Calculated properties

Compound, Space group, Theory, Remark, Result
LuCu2Si, Cmcm, DFT-r2SCAN, -, distance from Lu to its farthest first-shell neighbor 3.101 Å
rhombohedral Hf3Cr2C2N3, R3m, PBEsol+DMFT, -, calculated bandgap 0.0 eV
tetragonal Cu4Si, I4/m, PET-OMat-S (machine-learned potential), -, ΔEf 0.0 eV atom⁻¹
tetragonal Ca3Ag2In, P4/mmm, DFT-PBEsol, doubtful, polycrystalline transverse sound velocity 2.084 km s⁻¹; Debye temperature from elastic constants 235.7 K